rhombohedral SrCaNCl in #166 by LDA => mean clamped-ion dielectric constant 4.824, static refractive index n(0) averaged over directions 2.196, optical birefringence (extraordinary minus ordinary) -0.103
LaInS2 in R3m by PBEsol => K_0 39 GPa
CaLaZnNbO6 in P1 by r²SCAN => volume 12 Å^3/atom
Al5P3Se3 in Pmm2 by HSEsol => calculated E_gap 1.6 eV
YCu2GeAs in I4mm by HSE06 => volume 17 Å^3/atom
monoclinic Na6Ga2As3P in #8 by r²SCAN (remark: without LO-TO splitting) => top zone-centre optical mode 293 cm⁻¹
trigonal Mn2Al2Ge in #164 by PBEsol => single-crystal elastic constant C13 40.00 GPa, single-crystal elastic constant C33 268.9 GPa, single-crystal elastic constant C44 73.89 GPa, largest on-site spin moment 1.758 Bohr magnetons, Hill-averaged Poisson ratio 0.280, longitudinal wave velocity of the polycrystalline aggregate 6.294 km s⁻¹
orthorhombic GeS in Pnma, +1.5% shear strain between [010] and [100] by rVV10 => E(ε) − E(0) 0.242 meV atom⁻¹, shear stress τ 0.243 GPa
Cu2ZnCl4 in P-42m, on the lattice of Cu2ZnBr4 by AM05 => minimum optical phonon frequency ω_min at the Γ point (imaginary modes negative) 49.05 cm⁻¹
rhombohedral Na2CaGeCl6 in #146, -0.75% isotropic strain within the (0001) plane by HSE06 => calculated E_g (direct) 5.118 eV
rhombohedral Hg2Zn3S4Se in #160 by PET-OMat-S (machine-learned potential) => single-crystal elastic constant C44 20.84 GPa, Hill-averaged Poisson ratio 0.322, longitudinal wave velocity of the polycrystalline aggregate 3.889 km s⁻¹, aggregate shear-wave velocity V_S 1.991 km s⁻¹, θ_D from the mean sound velocity 232.1 K
rhombohedral ScAlNAs in #160 by r²SCAN => volume 18 Å^3/atom
CsPbCl3 in Pm-3m, on the lattice of CsYbCl3 by HSE06 (remark: without LO-TO splitting) => top zone-centre optical mode 180 cm⁻¹
tetragonal TiRhAg2 in #139, under 4.5 GPa by PET-OMat-S (machine-learned potential) (remark: without LO-TO splitting) => top zone-centre optical mode 233 cm⁻¹
rhombohedral InGa4As3Sb2 in #160 by HISS (remark: doubtful) => calculated E_g (direct) 0.377 eV
tetragonal LaCoAl5 in #123, under 6 GPa by PBEsol+DMFT => maximum dynamically screened moment of a d shell in the paramagnetic state 0.070 Bohr magnetons, largest unscreened (instantaneous) d-shell local moment 1.328 Bohr magnetons, ratio of the quasiparticle effective mass to the band mass 1.088